Computed values

MoHF5* → MoF5* + H* on Mo(110) / harmonic transition-state theory on RPBE//rev-vdW-DF2 (remark: the saddle is mainly another motion than the bond's breaking) / log10 of the forward rate constant in s⁻¹ at 200 °C: 7.7 / log10 of the forward rate constant in s⁻¹ at 300 °C: 8.6 / log10 of the forward rate constant in s⁻¹ at 400 °C: 9.3 / 300 °C reverse rate constant per site at unit coverages, log10(k/s⁻¹): 0.4
amorphous SiO2 slab with 2.1 –OSiMe3/nm² and 2.1 OH/nm² on its surface, surface C atom (bonded to 3 H, and to B of the adsorbate; 0.3 Å below the adsorbate-free surface's top heavy atom) beside reacted BCl3 (split into CH3BCl2 (with CH3 from the slab, with no bond to the surface) and Cl (on Si)), at a coverage of 0.69/nm² / HSE06 ΔSCF on r2SCAN+rVV10 geometries (remark: its lab check passed, but had no case like this; one small patch, and a learned potential made the glass; the surface is metastable, as it has a lower form; other products may be lower) / C 1s core ionization energy (relative to the vacuum level of the surface with no adsorbate, calibrated using one experimental peak): 289.40 eV
bilayer of GaSe-type Ga2SSe (Se-Ga-Ga-S from the bottom) on GaSe-type Ga2SSe (S-Ga-Ga-Se from the bottom) with its upper layer shifted 5/12 of the cell's long diagonal from AbbA AccA stacking, sites lettered from the bottom, anions in capitals, AbbA BaaB is at 1/3 / r2SCAN+rVV10 (remark: not checked against measurements) / E − E(AbbA BaaB): 7.29 meV per unit cell / vertical separation between the closest atomic planes of neighboring layers: 3.403 Å
bixbyite In2O3 [Ia-3], Ti on In's site next to Zn on In's site, charge +1, spin 1/2, on the In site with 6 O at a mean 2.19 Å and the In site with 6 O at a mean 2.19 Å, about C1 symmetry, nucleus: In with 6 O at 2.15 to 2.19 Å, 2.16 Å from the atom with the most spin / r2SCAN on HSE06 geometries (remark: a lower, rearranged state exists) / quadrupolar coupling constant C_Q of ¹¹⁵In: -89.3 MHz / spin density integrated over the atom's Voronoi cell: -0.009 electrons
isolated W adatom on Ta(110) with 25% Ti in the top layer / transition-state theory on PBEsol (remark: not checked against measurements; the added element's arrangement is assumed) / single-path hopping rate in the most favorable direction at 25 °C: 0.0078 s⁻¹ / single-path hopping rate in the most favorable direction at 100 °C: 6.1 s⁻¹ / single-path hopping rate in the most favorable direction at 250 °C: 12000 s⁻¹ / single-path hopping rate in the most favorable direction at 400 °C: 810000 s⁻¹
Al substituting for Si near the SiO2/Al0.25Ga0.75N interfaces on both polar faces, 1.9 Å into the amorphous SiO2 from interface 2, the N face, (000-1), of Al0.25Ga0.75N against SiO2, at a site bonded to 1 N + 3 O, Fermi level at the VBM of Al0.25Ga0.75N, against fcc Al and Si / HSE06 (remark: one site in one model; includes a wider rearrangement of the stack; a hybrid's energy for a metal is a doubtful reference; not checked against measurements) / E^f (q = +1): 0.24 eV
MoN [Pnma], He migration by the interstitial mechanism, in the slowest direction, along [001] / r2SCAN + harmonic transition-state theory (remark: not checked against measurements; most of the impurity would be trapped at vacancies, so a measured diffusivity would be lower) / log10 diffusivity (m²/s, T = 100 °C): -28.9 / log10 diffusivity (m²/s, T = 400 °C): -18.7 / log10 diffusivity (m²/s, T = 800 °C): -14.0 / Arrhenius activation energy E_a of diffusion at 400 °C: 1.70 eV / log10 D_0 (D_0 in m²/s, T = 400 °C): -6.0
Ni2Al3 [P-3m1], P trapped at a vacancy of Ni, P next to 8 Al and 3 Ni, including the vacancy's formation, P taken from P2 gas, removed Ni referred to the pure element / r2SCAN+rVV10 on rescaled r2SCAN geometries (remark: not checked against measurements) / solution energy E_sol excluding zero-point energy: 0.87 eV / ΔE_sol (with r2SCAN ZPE correction): 0.88 eV
rhombohedral antimony(III) telluride, substitutional Ir on the Sb site (IrSb) / r2SCAN+rVV10 / shortest Ir–Te bond length, q = 0: 2.69 Å / off-center displacement of Ir (charge state 0): 0.29 Å
trigonal divanadium nitride [P-31m], vacancy-mediated Ir diffusion, V-site substitutional–vacancy pair, vacancy also on the V site / RPBE on r2SCAN geometries (remark: not checked against measurements) / vacancy–solute binding energy, positive for attraction: 0.48 eV
gallium zinc oxide (amorphous, 5 Ga per 1 Zn), O atom (bonded to 2 Ga and 1 Zn; 2.67 Å from the defect) at interstitial H (charge -1; as a hydroxyl; nearest metals Ga at 2.5 Å, Zn at 2.6 Å, Ga at 2.7 Å, Zn at 2.8 Å and Ga at 3.0 Å) / r²SCAN (remark: such values missed their lab check; a learned potential made the glass; metals trap two of the electrons) / ¹⁷O quadrupolar coupling constant C_Q: 4.89 MHz / EFG asymmetry parameter η: 0.50
the reaction cyclo[CH2CH2CH2CH2CH2]* → cyclo[CH2CH2CH2CH2CH]* + H* on Al/Cu-terminated θ-CuAl2(101) / harmonic transition-state theory on r2SCAN+rVV10//rev-vdW-DF2 (remark: the same calculation in rev-vdW-DF2 missed its lab check on barriers) / log10 of the forward rate constant in s⁻¹ at 200 °C: -1.4 / log10 of the forward rate constant in s⁻¹ at 300 °C: 0.9 / log10 of the forward rate constant in s⁻¹ at 400 °C: 2.5 / 300 °C reverse rate constant per site at unit coverages, log10(k/s⁻¹): 0.4 / log10 of the reactive uptake coefficient per gas-surface collision at T = 300 °C: -11.6
SiH2I2* → SiHI2* + H* on Si-terminated IrSi(011) (b < a < c) with 7.6 Si nm⁻² preadsorbed, surface cell area 1.57 nm² / RPBE//rev-vdW-DF2 (remark: it binds differently on the clean surface) / transition-state energy relative to that on the clean surface, both referenced to the gas phase: 0.30 eV
bare Rh(111), ordered monolayer of the carboxylic acid C7H5F9O2 (R-COOH → RCOO* + ½ H2, R = 1H,1H,2H,2H-perfluorohexyl), 3.22 molecules per nm², 2 per cell / rev-vdW-DF2 (remark: this kind of calculation missed its lab check) / monolayer thickness (top atom of the uncoated surface to top atom of the molecules, excluding H): 9.9 Å
cubic ordered Ga0.75Al0.25P [P-43m], substitutional vanadium on the Ga site, ordered alloy / r2SCAN with HSE06 band edges (remark: a further charge may be stable; this method missed its lab check) / most positive stable charge state: 1 e / lower limit of the stable charge states: -1 e
CH2 on Me-amd-precovered Ru(0001) (3.1 Me-amd/nm²), 1.59 nm² cell, Me-amd: N,N'-dimethylacetamidinate / RPBE//rev-vdW-DF2 (remark: the same calculation in rev-vdW-DF2 missed its lab check on clean surfaces; the clean surface's cell may differ in width) / adsorption energy relative to that on the clean surface (positive = destabilized): 0.32 eV
the aqueous cleavage of the Al-N bond of Al(OH)2(H2O)-NH2 (a cluster model of AlN) by water, 3 further explicit waters, in pure water, hydrolysis / ωB97M-V/SMD//B3LYP-D4 (remark: this method missed its lab check; the metal has fewer neighbors than in many solids, so may react far more easily than its film; the metal may hold too few waters; ωB97M-V's barriers on metals are below measured ones) / gas-phase electronic energy component of the Gibbs free energy of activation at 25 °C: -74.2 kJ mol⁻¹ / continuum solvation contribution to the Gibbs energy of activation at 25 °C: 64.7 kJ mol⁻¹ / zero-point energy contribution to the Gibbs free energy of activation at 25 °C: 2.1 kJ mol⁻¹ / thermal enthalpy part of the Gibbs energy barrier at 25 °C: -0.3 kJ mol⁻¹ / −TΔS‡ at 25 °C: 42.1 kJ mol⁻¹
slab of Pca2_1 Hf0.5Zr0.5O2(111) in contact on both sides with the (111) surface of short-circuited rhodium electrodes, 6 cation planes thick, ordered alloy, fcc Rh strained to fit the film, abrupt single-domain model, polarization counted from cubic fluorite, polarized from bottom to top, with one O vacancy just under cation plane 2 from the bottom (by its place in the cubic fluorite), on a site that is threefold in the bulk, one per 45 Å², neutral cell / r2SCAN+rVV10 (remark: not checked against measurements; the defect may be spread over several sites) / ΔN_e (Bader, defect to bottom electrode's own atoms): 0.89 / number of electrons donated by the defect to the top electrode's own atoms (Bader analysis): 0.03
4H-silicon carbide, Ti-vacancy pair (TiSi–VSi), first defect on the hexagonal (h) and second on the cubic (k) Si site, net magnetic moment 3 μB when the charge is -1 and 2 μB when it is -2 / HSE06 (remark: the same atoms are lower as another defect; the spin is unsure; such barriers missed their lab check, and real ones can be far lower) / classical barrier to electron trapping by the defect in charge state -1, from configuration-coordinate curves: 0.87 eV / Marcus-theory energy barrier to electron capture, initial charge -1: 0.37 eV
bare Al(111), C atom (bonded to H, O and 2 C) of intact adsorbed AlMe2(OiPr), coverage 0.91 per nm² / r2SCAN ΔSCF on r2SCAN+rVV10 geometries (remark: its lab check passed, but had no case like this) / C 1s binding energy (referenced to the Fermi level, calibrated to one measured line): 286.74 eV
a-InGaZnO (In:Ga:Zn = 3:1:2), O atom (bonded to 1 In and 3 Zn; 3.48 Å from the defect) at an O vacancy holding one H (charge -1; as H on metal; the missing O was bonded to 1 In, 1 Ga and 2 Zn; nearest metals Ga at 2.0 Å, Zn at 2.1 Å, Zn at 2.1 Å, In at 2.5 Å and Ga at 3.3 Å) / r²SCAN (remark: not checked against measurements; a learned potential made the glass; it may ionize in a larger cell; metals trap two of the electrons, and in HSE06 such forms are almost never as stable as charge +1; without the cell's charged background, about 0.2 eV higher per unit of positive charge; with the core hole its sign may differ) / initial-state oxygen 1s core-electron binding energy minus its mean value in the film without defects: -0.17 eV / defect-induced initial-state shift in the O 1s binding energy of the same atom: -0.19 eV
clean NiSi(010) (Pnma setting, b the shortest axis), S atom (bonded to H and C, and to Ni of the surface) of intact adsorbed BuSH, at a coverage of 0.89/nm² / r2SCAN ΔSCF on r2SCAN+rVV10 geometries (remark: not checked against measurements; the thin slab distorts; the surface is metastable, as it has a lower form; at best metastable, as a reacted form is lower) / core-level S 2p3/2 binding-energy shift (relative to S bonded to H and C in gaseous BuSH, after adding the adsorbate-free surface's work function): -0.65 eV / initial-state part of the S 2p3/2 shift (relative to S bonded to H and C in gaseous BuSH, after adding the adsorbate-free surface's work function): 2.01 eV / final-state (screening) part of the S 2p3/2 shift (relative to S bonded to H and C in gaseous BuSH, after adding the adsorbate-free surface's work function): -2.66 eV
beta-gallium(III) oxide, vacancy-H pair (V_Ga–H_i), 4-fold O-coordinated Ga site, mean distance 1.84 Å, total magnetic moment 1 μB for q = +1 and 2 μB for q = 0, metastable configuration for q = +1 / r²SCAN (remark: may be a broken-symmetry spin state; one charge is never the lowest (negative U); the spin is unsure; this method missed its lab check) / (+/0) thermodynamic transition level above the valence band edge: 0.15 eV / (+/0) thermodynamic transition level below the conduction band edge: 2.87 eV
cubic cobalt [Fm-3m], (243) face, non-reconstructed, misoriented from the (111) plane / RPBE on rescaled PBEsol geometries (remark: not checked against measurements) / surface energy: 2.13 J/m²; vs lab value: Co (Fm-3m): mean surface energy 1.95 J/m² (solid-vapour, near melting point)
beta-Si3N4 [P63/m], vanadium (V, which isn't a vacancy) on Si's site, charge 0, spin 1/2, about Cs symmetry, nucleus: Si with 4 N at 1.72 to 1.73 Å, 3.08 Å from the atom with the most spin / PBEsol on HSE06 geometries (remark: the isotropic part lacks core polarization) / ²⁹Si isotropic hf coupling (A_xx + A_yy + A_zz)/3: -17.7 MHz / A_dip(²⁹Si) (A∥ = A_iso + 2A_dip): -1.42 MHz
tetragonal Ru2Al3 [I4/mmm], freestanding NW (wire axis ∥ [110], D = 0.77 nm), 15 atoms per unit cell, composition Al9Ru6 / r²SCAN (remark: this method missed its lab check on elements' work functions) / workfunction ϕ: 4.19 eV
H in place of one Ni atom in the top plane of the ferromagnetic Ni(111) surface, H sits at the side of the vacancy, whose formation is included / RPBE on rescaled rev-vdW-DF2 geometries (remark: the same calculation in rev-vdW-DF2 missed its lab check on pure metals; metastable, as the impurity lies lower away from the site) / E_f(H_Ni) with μ_H = ½ E(H2, g) and μ_Ni from ferromagnetic bulk Ni: 0.76 eV / segregation energy relative to the equivalent site 4.0 Å below the surface (negative if this site is favored): -0.66 eV
a-InGaZnO (In:Ga:Zn = 2:1:1), In atom (bonded to 5 O; 3.30 Å from the defect) at an O vacancy holding one H (charge -1; as H on metal; the missing O was bonded to 1 In, 1 Ga and 1 Zn; nearest metals Ga at 1.5 Å, In at 1.8 Å, Zn at 2.1 Å, In at 3.6 Å and In at 3.6 Å) / r²SCAN (remark: not checked against measurements; a learned potential made the glass; it may ionize in a larger cell; metals trap two of the electrons, and in HSE06 such forms are almost never as stable as charge +1; without the cell's charged background, about 0.2 eV higher per unit of positive charge; with the core hole its sign may differ) / initial-state indium 1s core-electron binding energy minus its mean value in the film without defects: 0.24 eV / defect-induced initial-state shift in the In 1s binding energy of the same atom: -0.18 eV
c-boron nitride, C-S pair (CB–SN), lowest-energy structure taken separately for each charge / DD-r2SCAN (remark: not checked against measurements) / minimum eigenvalue of the elastic dipole tensor P(q = +1), electron chemical potential at the VBM (positive for a defect that expands the host): 19.8 eV / intermediate principal component of the defect elastic dipole in charge state +1, Fermi energy at the valence-band maximum, positive for a defect that expands the host: 19.8 eV / largest principal value of the elastic dipole tensor in charge state +1 with the Fermi level at the VBM (positive for lattice expansion): 32.7 eV
N_O with added H near the a-HfO2/a-In2O3 interface, z = 2.3 Å into amorphous In2O3, with z = 0 at interface 1 / r²SCAN (remark: one site in one model; shallow levels aren't counted; the passivant doesn't stay bonded at the defect; includes a wider rearrangement of the stack; a more oxidized form may be more stable; its depth differs with its charge) / stable charge state at the VBM of amorphous In2O3: 6 e / q(E_F = E_CBM), a-In2O3: 0.00 e
SiO2/4H-SiC(11-20), O vacancy (charge 0; 2.2 Å into the amorphous SiO2 from the interface; nearest its centre are Si at 1.4 Å, Si at 1.5 Å and O at 2.3 Å) in a stack / PBEsol on HSE06 geometries (remark: atoms' shifts narrowly missed their lab check; one small model of the interface) / initial-state C 1s XPS shift produced by the defect at a single atomic site 3.9 Å from its center: 0.08 eV / initial-state Si 2p XPS shift produced by the defect at a single atomic site 3.9 Å from its center: 0.13 eV
bare WC(0001), ending in W, ordered monolayer of the amine C18H39N (R-NH2 → RNH2*, R = octadecyl) / rev-vdW-DF2 (remark: not checked against measurements; a small difference, which magnifies errors) / ΔE per added molecule (3.90 → 4.55 molecules/nm², ΔE < 0 favorable): -2.3 eV / ΔE per added molecule (4.55 → 5.47 molecules/nm², ΔE < 0 favorable): -2.1 eV